Calculated properties

compound & case & method & result \\
\hline
pre-reaction complex of the gas-phase ligand exchange SnCl$_4$ + Al(C$_2$H$_5$)$_3$ → Sn(C$_2$H$_5$)Cl$_3$ + Al(C$_2$H$_5$)$_2$Cl & singlet & ωB97X-D3(BJ) & Sn-Cl distance (bond that the reaction breaks) 2.31 Å; Sn-Cl Mayer bond order (bond that the reaction breaks) 0.91; Al-C distance (bond that the reaction breaks) 1.97 Å; Al-C Mayer bond order (bond that the reaction breaks) 1.02; Sn-C distance (bond that the reaction forms) 3.70 Å; Sn-C Mayer bond order (bond that the reaction forms) 0.02 \\
gaseous SnClI⁻ & doublet, anion of: chloroiodotin & ωB97X-D3(BJ) & Sn-Cl distance 2.475 Å; Sn-I distance 2.809 Å; Cl-Sn-I angle 97 degrees \\